Simulation summary

Sr3SnSe (Pm-3m) by PBEsol => polycrystalline P-wave velocity 3.745 km/s, transverse sound velocity v_t of the polycrystalline aggregate 2.202 km/s, elastic Debye temperature θ_D 216.7 K
Au3GaTe4 (I-42m) by PET-OMat-S (machine-learned potential) (remark: without LO-TO splitting) => highest optical phonon frequency at Γ 180 1/cm
CrAs2Se6 (R3) by r2SCAN+rVV10 => magnetization M 0.2 Bohr magnetons per atom
AgPbSeF (P4/nmm) by LDA (VWN) => theoretical direct band gap 1.379 eV